Calculated properties

crystal; space group; method; remark; bulk modulus B0 [GPa]
magnesium ruthenium oxide MgRuO4; #13; MACE-MPA-0 (machine-learned potential); -; 114
Li2AlPt3Pd6 intermetallic; #12; PET-OMAD-S (machine-learned potential); -; 176
Hf2Fe3Sn; P63/mmc; DFT (PBEsol); -; 173
Co2PtNiAl2 intermetallic; #99; MACE-MPA-0 (machine-learned potential); -; 188
Ti3NSe; #63; DFT (PBEsol); -; 170
Pd3Cu2; P4/mmm; DFT (PBEsol); -; 189
Ti3MoAlCo; Amm2; EAM (force field); -; 115
Cu8Ni4In3Sn intermetallic; #107; PET-OMat-S (machine-learned potential); -; 126
Mg2Cd3SeSTe3; C2221; SevenNet-0 (machine-learned potential); -; 40
In2Te2S3; #12; PET-MAD-S 1.6+D3(BJ) (machine-learned potential); -; 24
Ag2In3Sn2 intermetallic; #12; DFT (PBEsol); -; 56
zirconium zinc antimonide Zr6ZnSb2; #189; DFT (PBEsol); -; 120
zirconium platinum silicide Zr3Pt4Si4; #71; DFT (PBEsol); -; 202
Fe3As; P63/mmc; DFT (PBEsol); -; 149
strontium copper antimonide Sr2CuSb; #139; DFT (PBEsol); -; 38
CrRu5Al4 intermetallic; #123; DFT (PBEsol); -; 231
MnFe3Co2Ni4 intermetallic; #25; DFT (PBEsol); doubtful; 208
W5Ta2Mo2 intermetallic; #71; EAM (force field); -; 264
wolframite-type TaGaO4; -; SevenNet-l3i5+D3(BJ) (machine-learned potential); -; 199
ordered Mo0.25W0.75Pt2; #71; EAM (force field); -; 215
AlGa2NiRu2Hf3; #38; PET-OMat-S (machine-learned potential); -; 150
ZrNbMn2 intermetallic; #123; MACE-MPA-0 (machine-learned potential); -; 168
TiMo6 intermetallic; #69; DFT (PBEsol); -; 250
Y2ScCu3 intermetallic; #123; MACE-MPA-0 (machine-learned potential); -; 72